DFT results

3C-SiC (F-43m), Ag on Si's site, 3C polytype, charge 0, spin 3/2, about Td symmetry, nucleus: Si with 4 C at 1.85 to 1.89 Å, 3.12 Å from the atom with the most spin, mean of 12 alike by PBEsol on HSE06 geometries (remark: the isotropic part lacks core polarization) => ²⁹Si isotropic hyperfine coupling constant 3.48 MHz, anisotropic ²⁹Si hyperfine constant b (A∥ = a + 2b) -0.26 MHz